First-principles data

- α-quartz SiO2(0001) with a geminal silanol density of 9.7 × 10^14 OH/cm², etch step (*O)2SiF2 + HF(g) + HF(g) → (*O)SiF3 + *OH + HF(g) (HF breaking the Si-O back bond, with a second HF as the proton's relay), simulation cell with a 1.44 nm² cross-section parallel to the surface: r2SCAN+rVV10 (remark: this method missed its lab check on barriers; a higher saddle may lie on the way; the saddle covers only a later part of the step) activation barrier (from the adsorbed state) 1.37 eV, transition-state energy (relative to the separated reactants) 0.17 eV